According to r2SCAN+U, fresnoite-type Tl2V3O8 has a ΔEf of -2.12 eV/atom.
At the r2SCAN meta-GGA level, Co3Ir (Amm2) shows a ΔEf of 0.03 eV/atom.